Simulation summary

PBEsol run on CdS [R3m], (11-20) surface, 10.3 Å film finished: calculated bandgap energy = 1.64 eV [measured: bulk CdS (wurtzite, P63mc): band gap = 2.42 eV (at Γ)]
r²SCAN run on B1 Ga2 N3 [Imm2], (100) surface plane, 5.9 Å thin film finished: surface energy = 1.55 J/m^2
optPBE-vdW run on Au2 Sn2 Sr3 [C2/m], (001) surface plane, 22.7 Å thin film finished: DOS near EF (about ±0.2 eV) = 0.711 states/eV per atom
r2SCAN+SOC run on Ga2 Pt3 Sr1 [P6/mmm] finished: DOS near EF (about ±0.4 eV) = 0.284 states/eV per atom
PET-OMAD-S (machine-learned potential) run on SrRhSn [P4/nmm] finished: mean atomic volume = 25.1 A^3/atom
r²SCAN run on NbIr5Ga4 [P4/mmm], (110) surface, 6.2 Å film finished: surface energy = 1.96 J/m^2
r²SCAN run on B2 Mn2 Zr1 [I4/mmm], (100) surface plane, 10.1 Å thin film finished: magnetic moment per atom = 0.86 μ_B/atom
r²SCAN run on Cu1 Sr2 [I4/mcm], (101) surface plane, 5.1 Å thin film finished: DOS near EF (about ±0.2 eV) = 0.849 states/eV per atom
PET-OMat-S (machine-learned potential) run on Bi1 Ir1 Y1 [P6̄2m] finished: frequency of the lowest Γ-point optical mode (negative values denote imaginary frequencies) = 57.48 1/cm
PBEsol run on Hf4 Mg1 N5, thin (001)-oriented layer, ≈9-Å-thick layer, film plane {100} in the underlying cubic frame finished: a = 7.079 Å, average nearest-neighbor distance ⟨dNN⟩ = 2.154 Å, geometric thickness (center to center of the outermost atoms) = 6.793 Å
HSE06 run on Ca1 Ir4 Y1 [F4̄3m], neutral interstitial boron atom, 24-site supercell finished: DOS near EF (about ±0.4 eV) = 0.500 states/eV per atom
LDA run on Ge2 Mo1 Zr2 [P4/mbm], (101) surface plane, 9.9 Å thin film finished: DOS near EF (about ±0.2 eV) = 0.659 states/eV per atom
PBEsol run on Cd3 Pb1 S4 [Cm], (010) surface plane, 6.3 Å thin film finished: ionisation energy = 5.20 eV
HSE06 run on Ag2 Sn1 Y2 [P4/mbm] finished: DOS near EF (about ±0.2 eV) = 0.453 states/eV per atom
LDA (VWN) run on Mn1 Pd6 V2 [C2/m] finished: magnetic moment per atom = 0.39 μ_B/atom
HSE06 run on Al6 Co3 Pt1 Rh2 [Amm2] (remark: doubtful) finished: magnetic moment per atom = 0.27 μ_B/atom
PBEsol run on Ru3Ge7 [Im-3m], neutral Ge vacancy (4-fold site), 40-atom cell finished: DOS near EF (about ±0.4 eV) = 0.482 states/eV per atom
HSE12s run on full-Heusler Sr₂AuBi, (110) surface plane, 5.6 Å thin film finished: calculated bandgap energy = 0.49 eV
SOGGA run on Pd2 Pt1 Zr1 [Cmcm], (001) surface plane, 9.2 Å thin film finished: work function = 4.93 eV
vdW-DF3-opt1 run on Cu5 Ge1 Pt4 [P1̄] finished: DOS near EF (about ±0.4 eV) = 0.342 states/eV per atom
PBEsol run on Cr1 Ni5 [P6̄2m] finished: a = 4.253 Å, length of lattice vector c = 3.989 Å, theoretical density = 9.180 g/cc, average nearest-neighbor distance ⟨dNN⟩ = 2.447 Å, min. internuclear distance = 2.447 Å
r²SCAN run on Ca1 Ge2 Pd1 Pt1 [Cmme], silicon-on-germanium substitution (5-fold site), substituted fraction x = 1/12 finished: DOS near EF (about ±0.4 eV) = 0.448 states/eV per atom
HSE06 run on In7 P2 Sb5 [Cm], zinc-on-indium substitution (site 4 of 7), substituted fraction x = 1/21 finished: calculated energy gap between occupied and unoccupied states = 0.000 eV
r²SCAN run on Pt3 Ta5 [Cmmm] finished: heat of formation = -0.49 eV per atom
HISS run on Mo2 Si4 Ta1 Ti1 [Pmm2], vanadium-on-molybdenum substitution (next to 2 Mo, 6 Si and 4 Ta), substituted fraction x = 1/8 finished: DOS near EF (about ±0.4 eV) = 0.327 states/eV per atom
LDA run on Ba3 Nb1 O9 Sr1 Ta1 [P3m1] finished: me* = 0.79 m₀
r²SCAN run on Rh2Pt7 [P-31m], Co substituting for Pt (next to 6 Pt and 6 Rh), 1 in 21 (remark: doubtful) finished: DOS near EF (about ±0.4 eV) = 1.221 states/eV per atom, total spin magnetic moment of the cell = 14.12 Bohr magnetons
r²SCAN run on Rh5 W4 Zn1 [P4/mmm] finished: heat of formation = -0.23 eV per atom
r2SCAN+rVV10 run on Mo2 Re1 Te8 V1 [Imm2], neutral interstitial molybdenum, 24-site supercell (remark: doubtful: the moment doesn't fit the electron count, so bands are partly filled on this k-mesh) finished: total spin magnetic moment of the cell = 1.001 Bohr magnetons, largest local spin magnetic moment μ_spin = 1.484 Bohr magnetons
r²SCAN run on C8 Nb1 Ta6 W1 [Immm], neutral tantalum-site vacancy (site 1 of 3), 32-site supercell finished: mean outward NN displacement Δr around the defect = 0.003 Å, max. displacement of host atoms = 0.139 Å
PBEsol run on Ti2VO6 [C222], Pd substituting for V, 1 in 4 finished: substitutional energy = 4.99 eV
PET-OMAD-S (machine-learned potential) run on HfWTi3C5 [R3m], neutral Ti-on-W antisite, 40-atom cell, from the pure elements finished: ΔEf = -2.08 eV